DFT results

crystal	case	functional	remark	result
β-Si3N4(0001) with 6.0 NH2 and 6.0 NH per nm²	etch step (*N)2(*NH)Si(CF3) + HF(g) + H2O(g) → (*N)2SiF(CF3) + *NH2 + H2O(g) (HF breaking the Si-N back bond (to *NH), with H2O as the proton's relay), 1.50 nm² cell	r2SCAN+rVV10	the path runs on past a lower adduct	r(Si–F) (newly formed bond, product) 1.67 Å; r(N–H) (newly formed bond, product) 1.00 Å
low-cristobalite SiO2(101) with 4.9 Si–CH3 per square nanometre	etch step (*O)3Si(CH3) + HF(g) + H2O(g) → (*O)2SiF(CH3) + *OH + H2O(g) (HF breaking the Si-O back bond, with H2O as the proton's relay), supercell cross-section 1.63 nm²	r2SCAN+rVV10	-	r(Si–F) (newly formed bond, product) 1.62 Å; r(O–H) (newly formed bond, product) 0.96 Å